DFT results

According to ωB97M-V//ωB97X-D3(BJ), gaseous Mo(allyl)2⁻ (anion of: bis(allyl)molybdenum) (remark: a ground state's spin is unsure) has a lowest-energy spin multiplicity of 4. At the optB88-vdW//rev-vdW-DF2 level, PF2O(ads) → PFO(ads) + F(ads) on the Mo(110) surface (remark: not checked against measurements) shows a ΔE of reaction with adsorbates at infinite separation of -0.65 eV. According to r²SCAN, a Ga atom (neighbours O at 1.82, 1.82, 1.85 and 1.91 Å; nearest metal In at 2.99 Å; 2.52 Å from the defect) at interstitial H (charge +1; as a hydroxyl; nearest metals Zn at 2.4 Å, Ga at 2.5 Å, Ga at 2.5 Å, In at 2.6 Å and In at 3.0 Å) in amorphous InGaZnO4 of low density (5.53 g/cm³) (remark: not checked against measurements; a learned potential made the glass; without the cell's charged background, about 0.2 eV higher per unit of positive charge; with the core hole its sign may differ) has an initial-state ΔBE(Ga 1s) vs. the Ga mean in the defect-free film of 0.65 eV and an initial-state ΔBE(Ga 1s) vs. the same atom without the defect of 0.38 eV. At the rev-vdW-DF2 level, Ru/Si-terminated CsCl-type RuSi(110) with one Ru atom replaced by Cu at a depth of 4.2 Å shows a Δz of Cu from the topmost clean-surface atoms (positive outward) of -4.24 Å, a Cu displacement from the ideal lattice site of 0.00 Å, a Cu–Si nearest-neighbour distance of 2.57 Å, a Cu–Ru nearest-neighbour distance of 2.81 Å, an atoms-in-molecules (AIM) charge of copper of -0.01 e and a maximum host-atom displacement Δr_max of 0.09 Å.